Simulation summary

Q: What does r2SCAN give for RbGaSn2O6 (C2/m)?
A: The largest acousto-optic figure of merit for longitudinal sound is 1.25 10⁻¹⁵ s³/kg and the largest Brillouin figure n⁷p²/ρv is 38.4 10⁻⁹ m² s/kg.

Task: estimate the r2SCAN+rVV10 result for KCuS (No. 62).
Answer: largest acousto-optic figure of merit for longitudinal sound 241.3 10⁻¹⁵ s³/kg and largest Brillouin figure n⁷p²/ρv 1906.4 10⁻⁹ m² s/kg